compound & symmetry & case & functional & result & measured \\
\hline
Ho3Cu7Si4 & C2/m & (112) surface & r²SCAN & work function 3.97 eV & - \\
zinc-blende Ge$_{0.5}$Si$_{0.5}$ (210) surface & F$\bar{4}$3m & - & r²SCAN+rVV10 & surface energy 1.54 J/m2 & - \\
InSbO4 & Cmmm & - & the study of doping limits (r²SCAN+rVV10, against HSE06's band edges) & p-type doping limit above the valence-band top 1.89 eV; n-type doping limit below the conduction-band bottom -1.26 eV & - \\
V$_{36}$CrRh$_{17}$C$_{18}$ & P$\bar{6}$m2 & - & GGA-PBEsol & energy of formation -0.52 eV/atom & - \\
RbCdAuS$_{2}$ & Pcca & - & HISS & calculated band gap by HISS 3.34 eV; calculated excess of the least direct gap over the band gap by HISS 0.40 eV & RbCdAuS2 (orthorhombic): band gap 2.81 eV \\
TbAl$_{3}$ (terbium trialuminide) & R$\bar{3}$m & - & r²SCAN & bulk modulus 77 GPa & - \\
Nb$_{24}$Si$_{48}$N & C2 & NSP calculation & r²SCAN & density 5.65 g/cm³; cohesive energy 5.75 eV/atom; states at Fermi level 0.354 per eV per atom & - \\
LiGe$_{2}$N$_{3}$ (110) surface & Cmc2$_{1}$ & - & the study of adsorption in HSE06+D4 (starting from r²SCAN's structures) & adsorption energy of NH3 by HSE06+D4 -1.66 eV & - \\